DFT results

Task: estimate the HSE result for Na on In's site in zinc-blende InP in F-43m (charge -1, spin 1/2, about C3v symmetry, nucleus: In with 4 P at 2.50 to 2.58 Å, 5.17 Å from the atom with the most spin, mean of 6 alike) (remark: the isotropic part lacks core polarization).
Answer: ¹¹⁵In hyperfine A-tensor eigenvalue with the smallest absolute value -5.67 MHz, indium-115 hyperfine tensor eigenvalue with the second-largest absolute value -5.95 MHz and largest-magnitude principal value of the ¹¹⁵In hyperfine tensor -6.44 MHz

Q: What does HSE give for a Ga-on-In substitution complexed with a Mg-on-In substitution in bixbyite diindium trioxide in Ia-3, no. 206 (charge 0, spin 1/2, on the In site with 6 O at a mean 2.18 Å and the In site with 6 O at a mean 2.19 Å, about C1 symmetry, nucleus: In with 6 O at 2.18 to 2.20 Å, 3.78 Å from the atom with the most spin) (remark: a lower, rearranged state exists; the isotropic part lacks core polarization)?
A: The ¹¹⁵In hyperfine A-tensor eigenvalue with the smallest absolute value is -26.0 MHz, the indium-115 hyperfine tensor eigenvalue with the second-largest absolute value is -26.1 MHz and the largest-magnitude principal value of the ¹¹⁵In hyperfine tensor is -27.6 MHz.

Q: What does HSE give for an In-on-Hf substitution complexed with a Zr-on-Hf substitution in monoclinic hafnium(IV) oxide in P21/c, no. 14 (charge +1, spin 1, about C1 symmetry, nucleus: In with 6 O at 2.08 to 2.33 Å, part of the defect, 2.2 Å from the atom with the most spin) (remark: the isotropic part lacks core polarization)?
A: The ¹¹⁵In hyperfine A-tensor eigenvalue with the smallest absolute value is -103 MHz, the indium-115 hyperfine tensor eigenvalue with the second-largest absolute value is -107 MHz and the largest-magnitude principal value of the ¹¹⁵In hyperfine tensor is -108 MHz.